We ran DFT (r2SCAN) on orthorhombic La2CuSbS5 in Ima2, no. 46 and found that its normalized first moment of the occupied Sb 5s projected density of states about the VBM is -8.57 eV, its number of electrons in occupied 5p states per Sb atom is 2.4, its number of electrons in occupied 3p states per S atom is 4.7 and its normalized first moment of the occupied S 3p projected density of states about the VBM is -2.67 eV.
We ran r2SCAN+rVV10 on rhombohedral PaHTeSe in R3m, no. 160 and found that its normalized first moment of the occupied Te 5s projected density of states about the VBM is -9.81 eV, its number of electrons in occupied 5p states per Te atom is 4.0, its normalized first moment of the occupied Te 5p projected density of states about the VBM is -1.27 eV, its number of electrons in occupied 4p states per Se atom is 4.2 and its normalized first moment of the occupied Se 4p projected density of states about the VBM is -2.00 eV.
We ran DFT (r2SCAN) on monoclinic BiCuMgS3 in P2_1/m, no. 11 and found that its normalized first moment of the occupied S 3p projected density of states about the VBM is -3.72 eV.
When triclinic UTe4Br5 in P-1, no. 2 is calculated with r2SCAN+rVV10, the normalized first moment of the occupied Te 5p projected density of states about the VBM is -2.60 eV, the number of electrons in occupied 4p states per Br atom is 5.3 and the normalized first moment of the occupied Br 4p projected density of states about the VBM is -2.54 eV.
When Rb2WBr2Cl4 in I4/mmm is calculated with r2SCAN+U+rVV10, the normalized first moment of the occupied Cl 3p projected density of states about the VBM is -2.57 eV.
We ran r2SCAN+rVV10 on Bi6MnSe10 in R-3m and found that its normalized first moment of the occupied Se 4p projected density of states about the VBM is -2.57 eV.
When rhombohedral Na2AgSbI6 in R3, no. 146 is calculated with r2SCAN+rVV10, the normalized first moment of the occupied I 5p projected density of states about the VBM is -1.94 eV.
We ran r2SCAN+rVV10 on Na2AgAsSe4 in I-4 and found that its normalized first moment of the occupied Se 4p projected density of states about the VBM is -2.57 eV.
When monoclinic K2Tl2CdCl6 in C2/m, no. 12 is calculated with r2SCAN+rVV10, the normalized first moment of the occupied Cd 4d projected density of states about the VBM is -6.90 eV, the number of electrons in occupied 3p states per Cl atom is 5.6 and the normalized first moment of the occupied Cl 3p projected density of states about the VBM is -1.65 eV.
When monoclinic PaPuCl5 in P2_1/m, no. 11 is calculated with r2SCAN+rVV10, the normalized first moment of the occupied Pu 5f projected density of states about the VBM is -0.82 eV, the number of electrons in occupied 3p states per Cl atom is 5.2 and the normalized first moment of the occupied Cl 3p projected density of states about the VBM is -5.42 eV.
We ran r2SCAN+U+rVV10 on monoclinic PbMn5Br12 in C2/m, no. 12 and found that its normalized first moment of the occupied Br 4p projected density of states about the VBM is -2.18 eV.
We ran DFT (r2SCAN) on AgGaGeS4 in I-4 and found that its normalized first moment of the occupied Ge 4s projected density of states about the VBM is -10.08 eV, its number of electrons in occupied 4p states per Ge atom is 2.2, its number of electrons in occupied 3p states per S atom is 4.6 and its normalized first moment of the occupied S 3p projected density of states about the VBM is -2.66 eV.
We ran r2SCAN+rVV10 on RbTbZnTe3 in Cmcm and found that its normalized first moment of the occupied Te 5s projected density of states about the VBM is -10.56 eV, its number of electrons in occupied 5p states per Te atom is 4.8 and its normalized first moment of the occupied Te 5p projected density of states about the VBM is -1.95 eV.
We ran r2SCAN+rVV10 on CsSrGaSe3 in Cmcm and found that its normalized first moment of the occupied Se 4p projected density of states about the VBM is -1.53 eV.
We ran DFT (r2SCAN) on hexagonal La3FeInS7 in P6_3, no. 173 and found that its normalized first moment of the occupied In 5s projected density of states about the VBM is -7.18 eV, its number of electrons in occupied 5p states per In atom is 1.5, its number of electrons in occupied 3p states per S atom is 4.7 and its normalized first moment of the occupied S 3p projected density of states about the VBM is -2.92 eV.
We ran r2SCAN+rVV10 on monoclinic PbHgCl4 in C2/c, no. 15 and found that its normalized first moment of the occupied Cl 3p projected density of states about the VBM is -1.60 eV.
We ran r2SCAN+rVV10 on BaLaInSe4 in P21/m and found that its normalized first moment of the occupied In 5s projected density of states about the VBM is -6.60 eV, its number of electrons in occupied 5p states per In atom is 1.8, its number of electrons in occupied 4p states per Se atom is 4.8 and its normalized first moment of the occupied Se 4p projected density of states about the VBM is -2.01 eV.
We ran r2SCAN+rVV10 on KNaGe2Br6 in C2/c and found that its normalized first moment of the occupied Br 4p projected density of states about the VBM is -2.21 eV.
When Tl2Zn3Cl8 in C2/m is calculated with r2SCAN+rVV10, the normalized first moment of the occupied Cl 3p projected density of states about the VBM is -1.87 eV.
When RbTlMn2Br6 in C2/c is calculated with r2SCAN+U+rVV10, the normalized first moment of the occupied Mn 3d projected density of states about the VBM is -3.53 eV, the number of electrons in occupied 4p states per Br atom is 5.6 and the normalized first moment of the occupied Br 4p projected density of states about the VBM is -2.14 eV.
We ran r2SCAN+rVV10 on tetragonal KNaIn2Br8 in I-4m2, no. 119 and found that its normalized first moment of the occupied Br 4p projected density of states about the VBM is -0.91 eV.
We ran r2SCAN+rVV10 on monoclinic Rb2TaBr4Cl2 in C2/m, no. 12 and found that its normalized first moment of the occupied Cl 3p projected density of states about the VBM is -4.54 eV.
We ran r2SCAN+rVV10 on HgTl2Te in R-3m and found that its normalized first moment of the occupied Te 5s projected density of states about the VBM is -10.88 eV, its number of electrons in occupied 5p states per Te atom is 4.3 and its normalized first moment of the occupied Te 5p projected density of states about the VBM is -2.18 eV.
When Rb2Yb2SbAs in P4mm is calculated with r2SCAN+rVV10, the normalized first moment of the occupied Sb 5s projected density of states about the VBM is -9.30 eV, the number of electrons in occupied 5p states per Sb atom is 4.1, the normalized first moment of the occupied Sb 5p projected density of states about the VBM is -2.37 eV, the number of electrons in occupied 4s states per As atom is 1.5, the normalized first moment of the occupied As 4s projected density of states about the VBM is -10.66 eV and the number of electrons in occupied 4p states per As atom is 4.1.